According to PBEsol, Mg2ZnTe3 in Cc (carriers: holes, per-atom: 0.1) has a superconducting temperature with 0.1 holes per atom of 0.5 K, a superconducting temperature by anisotropic theory with 0.1 holes per atom of 0.5 K, an electron-phonon coupling λ with 0.1 holes per atom of 0.49 and a logarithmic mean energy of the phonons that couple with 0.1 holes per atom of 5.6 meV.